compound; system; method; remark; activation energy (Ea) relative to the adsorbed reactant state [eV]; reverse barrier referenced to the products adsorbed separately [eV]
N2H4* → NH2NH* + H* on Rh(111) with 2.5 nm⁻² of preadsorbed N,N'-dimethylacetamidinate; 1.57 nm² cell, Me-amd: N,N'-dimethylacetamidinate; rev-vdW-DF2; this method missed its lab check on clean surfaces' barriers; 0.78; 1.18